Computed values

AlB₅P₆ in Amm2, No. 38 was studied in rev-vdW-DF2, where its formation energy equals 0.1 eV per atom.
In the lab, TiO2 (phase not stated) shows a formation enthalpy of -912 kJ/mol (298 K). Within DFT (LDA), cubic titania in Fm-3m, No. 225 is found to have a formation energy of -3.2 eV per atom.
Pb2ZrTiO6 in Pmm2 (started as Pmm2) was studied in SevenNet-l3i5 (machine-learned potential), where its formation energy equals -2.4 eV per atom.
Cd₂HfSnO₆ in I4/m, No. 87 was studied in DFT-PBE, where its formation energy equals -1.9 eV per atom.
BaSrZr₂O₆ in Pmm2, No. 25 was studied in RPBE, where its formation energy equals -3.1 eV per atom.
Zr₈N₅ in P-4m2, No. 115 was studied in r2SCAN+rVV10 (remark: doubtful: it includes the strain energy of another functional's geometry), where its formation energy equals -1.6 eV per atom.
Within PET-OMat-S (machine-learned potential), LiY3Pd2Cd2 in R-3m is found to have a formation energy of -0.3 eV per atom.
Within r2SCAN+rVV10, LuGa₂AlS₆ in R3, No. 146 (remark: doubtful: it includes the strain energy of another functional's geometry) is found to have a formation energy of -1.2 eV per atom.
Within DFT-PBEsol, CaScGaC2 in P-4m2 is found to have a formation energy of 0.8 eV per atom.
HfPb₄Ge₅ in I-4, No. 82 was studied in DFT (r2SCAN), where its formation energy equals 0.3 eV per atom.
Within DFT-PBE, ScInN₂ in Cm, No. 8 (remark: doubtful: it includes the strain energy of another functional's geometry) is found to have a formation energy of -0.8 eV per atom.
SnPb₃Ge₄ in P3m1, No. 156 was studied in DFT-PBEsol (remark: doubtful: it includes the strain energy of another functional's geometry), where its formation energy equals 0.3 eV per atom.
Within WC, Al2GeSiO7 in Cm (remark: doubtful: it includes the strain energy of another functional's geometry) is found to have a formation energy of -2.5 eV per atom.
Within DFT-PBE, AlSbO4 in P3221 is found to have a formation energy of -1.8 eV per atom.
Within PET-OMat-S (machine-learned potential), InSbNAs in P3m1, No. 156 is found to have a formation energy of 0.4 eV per atom.
Within DFT-PBEsol, Cd₆S₃Se₂Te in Cm, No. 8 is found to have a formation energy of -0.5 eV per atom.